Calculated properties

Task: estimate the rVV10 result for Sb2SSe2 in C2/m.
Answer: B0 40 GPa

Task: estimate the MACE-MPA-0 (machine-learned potential) result for NbVMo2B4 in Amm2.
Answer: B0 319 GPa

Q: What does PBEsol give for TiTa2W2Mo4 in C2/m?
A: The B0 is 251 GPa.

Task: estimate the PBEsol result for Ni2AuInSb in P3m1.
Answer: B0 131 GPa

Q: What does PET-OMAD-S (machine-learned potential) give for Au4Cu5Zn in C2/m?
A: The B0 is 150 GPa.

Q: What does PBEsol give for Fe15GaAl4 in P4/mmm?
A: The B0 is 181 GPa.

Q: What does PET-OMat-S (machine-learned potential) give for Mo2W6Cr in Immm?
A: The B0 is 276 GPa.

Q: What does rVV10 give for PNF2 in Cmc21?
A: The B0 is 17 GPa.